{"compound": "CuFPSn", "space_group": "P4/mmm", "system": "applied [001]–[100] shear of +4.5%", "method": "PBEsol", "mean density of states in a window of roughly ±0.2 eV centred on E_F [states/eV per atom]": 0.141, "strain-induced change in total energy [meV per atom]": 2.175, "τ_shear [GPa]": 0.908}
{"compound": "Ag₃Sb", "space_group": "Pmm2", "system": "applied [001]–[010] shear of +3%", "method": "r2SCAN", "mean density of states in a window of roughly ±0.2 eV centred on E_F [states/eV per atom]": 0.276, "⟨v_F⟩ [10⁵ m/s]": 9.585, "strain-induced change in total energy [meV per atom]": 1.630, "τ_shear [GPa]": 0.854}
{"compound": "Pd₂Si", "space_group": "P-62m", "system": "uniaxial strain ε = -2.4% along [1-100]", "method": "r2SCAN", "average lateral strain [%]": 1.150}
{"compound": "B₂NP", "space_group": "P-6m2", "system": "under an applied pressure of 6 GPa", "method": "rev-vdW-DF2", "calculated E_g^dir [eV]": 0.405}
{"compound": "WMoSe3Te", "space_group": "P3m1", "system": "-2.25% uniaxial strain along [1-100], other dimensions held", "method": "GW (G0W0 from LDA)", "remark": "doubtful", "calculated bandgap energy [eV]": 0.4}
{"compound": "CoGe₄Pt₃", "space_group": "Pm", "system": "(001) plane strained biaxially by +0.75%", "method": "PBE", "distance from Ge to its farthest first-shell neighbor [angstrom]": 2.927, "lattice strain Δd/d_0 of the (001) planes [%]": -0.780}
{"compound": "Se₄Te₂Ti₃", "space_group": "P-3m1", "method": "PBEsol", "calculated bandgap energy [eV]": 0.0}
{"compound": "MgHg5S3Se3", "space_group": "P3m1", "method": "revPBE", "remark": "doubtful: it includes the strain energy of another functional's geometry", "formation energy [eV/atom]": -0.5}
{"compound": "ordered In₀.₂₅Al₀.₇₅", "space_group": "P-6m2", "method": "LDA", "lowest optical phonon frequency at Γ (imaginary shown as negative) [1/cm]": 32.68}
{"compound": "Pb₃SeTe₂", "space_group": "P-3m1", "method": "revTPSS", "calculated E_g^dir [eV]": 0.673}
{"compound": "Pt₃SSe₉Ti₂", "space_group": "P3m1", "method": "rVV10", "calculated bandgap energy [eV]": 0.0}
{"compound": "Ge3N4", "space_group": "P31c", "system": "-2.4% biaxial strain in the (0001) plane, other dimensions held", "method": "PBE", "mean in-plane stress σ_∥ (positive = tensile) [GPa]": -10.24}
{"compound": "CsCl-type AuCs", "measured": "a = 4.263 Å (CsCl type), density 7.065 g/cm³ (CsCl type)", "method": "r2SCAN", "lattice parameter along the a axis [angstrom]": 4.281, "volumetric mass density [g/cm^3]": 6.982, "average distance from each atom to its closest neighbor [angstrom]": 3.707}
{"compound": "LaBi2TiO6", "space_group": "R3", "method": "PBEsol", "mean density of states in a window of roughly ±0.2 eV centred on E_F [states/eV per atom]": 0.215}
{"compound": "O₈Ti₃V", "space_group": "C222", "method": "LDA", "largest atomic spin magnetic moment [Bohr magnetons]": 0.802}
{"compound": "CSi", "space_group": "P3m1", "system": "uniaxial strain ε = +2% along [0001]", "measured": "unstrained CSi (α, P63mc): density 3.2 g/cm³ (ceramic, sintered)", "method": "PBEsol", "lattice parameter along the a axis [angstrom]": 3.075, "unit-cell edge length c [angstrom]": 12.85, "volumetric mass density [g/cm^3]": 3.163, "average distance from each atom to its closest neighbor [angstrom]": 1.891, "minimum first-shell coordination distance d_min of C [angstrom]": 1.890, "distance from C to its farthest first-shell neighbor [angstrom]": 1.923}